Calculated properties

Crystal & Space group & Functional & Result \\
\hline
AgLuSe2 & I41md & r2SCAN+rVV10 & magnetic moment per atom 0.00 μB per atom \\
MgK2SiS4 & C2 & HSEsol & V/N 28.2 Å³ per atom \\
ScBC & Pmmm & r²SCAN & magnetic moment per atom 0.00 μB per atom \\
VLiNa2O4 & Fdd2 & r²SCAN & V/N 14.5 Å³ per atom \\